Calculated properties

tetragonal HfNb₃N₂ (space group P4mm); PET-OMat-S (machine-learned potential); lowest q = 0 optical phonon frequency ν_opt (minus sign if imaginary): 108.5 cm⁻¹